First-principles data

HSE gives K2SnSe3 (P-1) a formation enthalpy of -0.99 eV/atom.
r²SCAN gives Ba3Ti2O6 (I4/mmm) a formation enthalpy of -3.09 eV/atom.
r2SCANh predicts that SrInP (Pnma) has a formation enthalpy of -0.92 eV/atom.
r²SCAN gives hexagonal HoPd₂Al₃ (P6/mmm, hexagonal) a formation enthalpy of -0.90 eV/atom.
r²SCAN gives orthorhombic SrMgCu₁₀ (Pmmm, orthorhombic) a formation enthalpy of -0.03 eV/atom.
r²SCAN predicts that hexagonal TaZn₂ (P6₃/mmc, hexagonal) has a formation enthalpy of -0.16 eV/atom.
r²SCAN predicts that hexagonal NbIrZn (P6̄2m, hexagonal) has a formation enthalpy of -0.47 eV/atom.
r²SCAN gives monoclinic WMoNiP₃ (C2/m, monoclinic) a formation enthalpy of -0.50 eV/atom.
r2SCAN+rVV10 gives hexagonal Zr₂GeTe (P6₃/mmc, hexagonal) (spin-restricted) a formation enthalpy of -0.93 eV/atom.
r²SCAN gives NdNi2As2 (I4/mmm) a formation enthalpy of -0.87 eV/atom.
HSE06+D3 gives trigonal Sr₂Bi₂S₅ (P3̄m1, trigonal) a formation enthalpy of -1.29 eV/atom.
r2SCAN+rVV10 gives Na2Ti3O7 (P21/m) a formation enthalpy of -3.06 eV/atom. Experimentally, it has a formation enthalpy of -3489.5 kJ/mol (298 K).
r²SCAN gives cubic Tl₂O₃ a formation enthalpy of -0.78 eV/atom. Measurements on it find a formation enthalpy of -394.6 kJ/mol (298.15 K).
r²SCAN predicts that rhombohedral Hf₁₂TiN₇ (R3̄, rhombohedral) has a formation enthalpy of -1.35 eV/atom.
r2SCAN+rVV10 gives orthorhombic RbDyCdSe₃ (Cmcm, orthorhombic) a formation enthalpy of -1.58 eV/atom.
r²SCAN gives Y2Al3Si (R-3m) a formation enthalpy of -0.57 eV/atom.
r2SCAN+rVV10 gives Ti₂InN MAX phase a formation enthalpy of -1.26 eV/atom.
r²SCAN gives orthorhombic Cr₂C (Pnnm, orthorhombic) (spin-restricted) a formation enthalpy of 0.06 eV/atom.
r²SCAN gives triclinic Ta₇Nb₈IrC₁₆ (P1̄, triclinic) a formation enthalpy of -0.54 eV/atom.
HSE gives monoclinic Ag₂CdSnSeS₃ (Cm, monoclinic) a formation enthalpy of -0.45 eV/atom.
r²SCAN predicts that rhombohedral Y₂Au₃Cd₃ (R3m, rhombohedral) has a formation enthalpy of -0.62 eV/atom.
r²SCAN predicts that tetragonal PbLa₂Te₄ (I4̄2d, tetragonal) has a formation enthalpy of -1.45 eV/atom.
HSE predicts that rhombohedral Ga₃O₃(PO₄) (R3m, rhombohedral) has a formation enthalpy of -2.11 eV/atom.
r²SCAN predicts that rhombohedral Hf₂ZnAl₃ (R3̄m, rhombohedral) has a formation enthalpy of -0.50 eV/atom.
r2SCAN+rVV10 predicts that monoclinic Ta₄BS₅ (C2/m, monoclinic) has a formation enthalpy of -1.17 eV/atom.
r2SCANh gives HfMoSb4 (Cm) a formation enthalpy of -0.27 eV/atom.
r²SCAN predicts that cubic La₄As₃ (I4̄3d, cubic) has a formation enthalpy of -1.53 eV/atom.
r²SCAN gives Li2PbGeS4 (I-42m) a formation enthalpy of -0.95 eV/atom.
r²SCAN predicts that cubic Ag₃TaTe₄ (P4̄3m, cubic) has a formation enthalpy of -0.27 eV/atom.
r2SCAN+rVV10 predicts that monoclinic AgBi₂₄Sb₇Se₄₈ (Cm, monoclinic) has a formation enthalpy of -0.36 eV/atom.
r2SCAN+rVV10 predicts that 2H-MoS2 (P63/mmc) has a formation enthalpy of -0.99 eV/atom. As measured, it has a formation enthalpy of -275.7 kJ/mol, or -0.9525 eV/atom (hexagonal, 298 K).
HSEsol predicts that monoclinic Be₈Si₈BiSb₁₅ (C2, monoclinic) has a formation enthalpy of 0.03 eV/atom.